First-principles data

With r2SCAN+rVV10, we obtain for the band of the symmetric N-H stretch of weakly hydrogen-bonded NH2 bonded to Si (one mode per cell) at the reacting site after the step N-H* + Si(nPr)(OMe)3 → N-Si(nPr)(OMe)2* + MeOH on β-Si3N4(0001) with 6.0 NH2 and 6.0 NH per nm² (1.5 nm² cell) (remark: such values missed their lab check in r2SCAN+rVV10; the product may have lower forms; rough for a hydrogen-bonded group) an anharmonic wavenumber estimated from a Morse potential of 3325 cm-1.
With r2SCAN+rVV10, we obtain for the band of the S-H stretch of weakly hydrogen-bonded SH2 bonded to Zn (the higher in wavenumber of 2 such; one mode per cell) at the reacting site after the step S-H* + MoO2Cl2 → S-MoO2Cl* + HCl on H₂S-covered zinc-blende ZnS(110) (one molecule per topmost Zn, degree of dissociation into SH and H equal to 1/3) (cell covering 1.2 square nanometres) (remark: the product may have lower forms; rough for a hydrogen-bonded group) an anharmonic wavenumber estimated from a Morse potential of 2346 cm-1.
Calculations on the band of the O-H stretch of hydrogen-bonded OH bonded to Si (one mode per cell) at the reacting site before the step Zr-O-H* + Hf(NMe2)4 → Zr-O-Hf(NMe2)3* + HNMe2 (earlier: ZrCl4 binds at O-H and loses Cl as HCl, then H2O replaces the grafted group's Cl with OH, releasing HCl (three times)) on hydroxylated (101) face of α-cristobalite SiO₂ with 4.9 OH nm⁻² present as single silanols (cell covering 1.6 square nanometres) with r2SCAN+rVV10 (remark: such values missed their lab check in r2SCAN+rVV10; rough for a hydrogen-bonded group) yield an anharmonic wavenumber estimated from a Morse potential of 3103 cm-1.
With r2SCAN+rVV10, we obtain for the band of the O-H stretch of weakly hydrogen-bonded OH bonded to three La (the lower in wavenumber of 2 such; one mode per cell) at the reacting site after the step O-H* + HfCl4 → O-HfCl3* + HCl on hydroxylated h-La₂O₃(0001) (10.0 OH nm⁻²) (cell covering 1.2 square nanometres) (remark: such values missed their lab check in r2SCAN+rVV10; one of several forms of this termination; the product may have lower forms; rough for a hydrogen-bonded group) an anharmonic wavenumber estimated from a Morse potential of 3480 cm-1.
With r2SCAN+rVV10, we obtain for the band of the O-H stretch of weakly hydrogen-bonded OH bonded to two Al (the higher in wavenumber of 2 such; one mode per cell) at the reacting site after the step O-SiMe3* + Al2Me6 → O-Al2Me5* + SiMe4 (earlier: SiMe3(NMe2) binds at O-H and loses NMe2 as HNMe2) on hydroxyl-terminated α-Al₂O₃(0001) (15.3 μ-OH/nm²) (cell covering 1.4 square nanometres) (remark: such values missed their lab check in r2SCAN+rVV10; the product may have lower forms; rough for a hydrogen-bonded group) an anharmonic wavenumber estimated from a Morse potential of 3673 cm-1.